Simulation summary

compound; symmetry; case; functional; result; expt.
TaPt4S10; C2/m; -; GFN1-xTB (tight binding); theoretical VBM–CBM gap 0.0 eV; -
ordered CrSe0.5Te0.5; Amm2; (100) plane strained biaxially by -0.75%; PBEsol; "unit-cell parameter a 6.095 Å; lattice constant b 3.852 Å; c 6.529 Å; density 6.728 g/cm3; mean distance to the closest neighbouring atom 2.624 Å; shortest Cr–neighbor distance in the first coordination shell 2.583 Å"; -
Cs2MoZnF6; Fm-3m; -; r2SCAN; net spin moment 0.2 μ_B/atom; -
A-type Lu2O3; P-3m1; -; SevenNet-l3i5 (machine-learned potential); energy relative to the Ia-3 phase 93.13 meV per atom; -
Cd4Mg4Te7Se; P3m1; -; PET-OMat-S (machine-learned potential); single-crystal elastic constant C44 11.11 GPa; -
Cu2MnPtS4; I-42m; -; PBE; "density of states N(E) averaged over approximately EF ± 0.2 eV 0.715 states/eV per atom; spin polarisation in the vicinity of the Fermi level 6.75 %; maximum spin magnetic moment on a single atom 2.904 μB"; -
MoAg; Cmmm; uniaxially strained by +1.2% along [100]; MACE-MPA-0 (machine-learned potential); "strain energy 0.198 meV per atom; uniaxial stress (+ tensile, − compressive) 0.324 GPa"; -
NbVS2Se2; P3m1; at p = 1.5 GPa; PBE+D3(BJ); net spin moment 0.2 μ_B/atom; -
RuNiGe2; P2_1; -; PBE; E_form -0.3 eV atom⁻¹; -
Cs2AgSbI6; P4/mmm; +3.6% biaxial strain in the (100) plane, other dimensions held; PBEsol; mean in-plane stress σ∥ (positive = tensile) 1.205 GPa; -
In2GaAlO4; P-31m; -; PBE; "density 6.395 g/cm3; mean distance to the closest neighbouring atom 2.046 Å; unit-cell parameter a 5.171 Å; c 13.13 Å"; -
Ni; -; -; WC; net spin moment 0.6 μ_B/atom; saturation moment per atom 0.606 μB (extrapolated to 0 K)